Crystal	Space group	Method	Result
Th2Co	C2/m	r2SCAN	EFG V$_{zz}$ (Co) -5.40 ×10²¹ V/m²; Co quadrupolar asymmetry parameter η$_{Q}$ 0.68; size of the Co NMR quadrupolar coupling C$_{Q}$ 54.8 MHz; highest ν$_{NQR}$(Co) 11.2 MHz
La$_{4}$RuGe$_{3}$	Pmm2	r2SCAN	EFG V$_{zz}$ (Ru) -15.2 ×10²¹ V/m²; Ru quadrupolar asymmetry parameter η$_{Q}$ 0.53; size of the Ru NMR quadrupolar coupling C$_{Q}$ 169 MHz; highest ν$_{NQR}$(Ru) 48.2 MHz
C14H12F12I2N2	P-1	r2SCAN+rVV10	EFG V$_{zz}$ (N) -7.27 ×10²¹ V/m²; N quadrupolar asymmetry parameter η$_{Q}$ 0.04; size of the N NMR quadrupolar coupling C$_{Q}$ 3.59 MHz; highest ν$_{NQR}$(N) 2.73 MHz; EFG V$_{zz}$ (I) 129 ×10²¹ V/m²; I quadrupolar asymmetry parameter η$_{Q}$ 0.01
BaInIrO$_{6}$	P312	r2SCAN	EFG V$_{zz}$ (Ba) -4.28 ×10²¹ V/m²; Ba quadrupolar asymmetry parameter η$_{Q}$ 0.01; size of the Ba NMR quadrupolar coupling C$_{Q}$ 24.4 MHz; highest ν$_{NQR}$(Ba) 12.2 MHz; EFG V$_{zz}$ (In) 5.58 ×10²¹ V/m²; In quadrupolar asymmetry parameter η$_{Q}$ 0.21
YMgB	Cmcm	r2SCAN	EFG V$_{zz}$ (Y) 5.42 ×10²¹ V/m²; Y quadrupolar asymmetry parameter η$_{Q}$ 0.28; EFG V$_{zz}$ (Mg) -0.29 ×10²¹ V/m²; Mg quadrupolar asymmetry parameter η$_{Q}$ 0.26; size of the Mg NMR quadrupolar coupling C$_{Q}$ 1.37 MHz; highest ν$_{NQR}$(Mg) 0.407 MHz
Zr6CoSb2	P-62m	r2SCAN	EFG V$_{zz}$ (Co) 8.77 ×10²¹ V/m²; Co quadrupolar asymmetry parameter η$_{Q}$ 0.00; size of the Co NMR quadrupolar coupling C$_{Q}$ 89.1 MHz; highest ν$_{NQR}$(Co) 19.1 MHz; EFG V$_{zz}$ (Sb) 0.57 ×10²¹ V/m²; Sb quadrupolar asymmetry parameter η$_{Q}$ 0.00
demicheleite-(Br) (BiSBr)	Pnma	r2SCAN+rVV10	EFG V$_{zz}$ (Bi) -34.5 ×10²¹ V/m²; Bi quadrupolar asymmetry parameter η$_{Q}$ 0.34; size of the Bi NMR quadrupolar coupling C$_{Q}$ 352 MHz; highest ν$_{NQR}$(Bi) 58.2 MHz; EFG V$_{zz}$ (S) -4.70 ×10²¹ V/m²; S quadrupolar asymmetry parameter η$_{Q}$ 0.76
C$_{10}$H$_{10}$Cl$_{4}$N$_{4}$Zn	C2/c	r2SCAN+rVV10	EFG V$_{zz}$ (Zn) -3.72 ×10²¹ V/m²; Zn quadrupolar asymmetry parameter η$_{Q}$ 0.11; size of the Zn NMR quadrupolar coupling C$_{Q}$ 11.0 MHz; highest ν$_{NQR}$(Zn) 3.29 MHz